{"formula": "β-Sn (101)[010] symmetric tilt grain boundary", "xc": "r²SCAN", "remark": "not checked against measurements; r2SCAN puts another bulk phase lower", "work of separation relative to the crystal's relaxed free surfaces [J/m²]": 0.79}
{"formula": "symmetric Σ17 (530) [001] tilt grain boundary in face-centered cubic silver", "xc": "r²SCAN", "remark": "not checked against measurements", "work of separation relative to the crystal's relaxed free surfaces [J/m²]": 1.69, "perfect-crystal cleavage energy for the planes of the boundary [J/m²]": 2.23}
{"formula": "Σ3 (110) twist grain boundary in rock-salt MgO", "xc": "r²SCAN", "remark": "not checked against measurements", "work of separation relative to the crystal's relaxed free surfaces [J/m²]": 2.43, "perfect-crystal cleavage energy for the planes of the boundary [J/m²]": 4.96}
{"formula": "the Σ19 (116)[1-10] symmetric tilt grain boundary in diamond-cubic Si", "xc": "r²SCAN", "remark": "not checked against measurements; a lower structure may exist; may depend on the cell's size", "work of separation relative to the crystal's relaxed free surfaces [J/m²]": 2.91}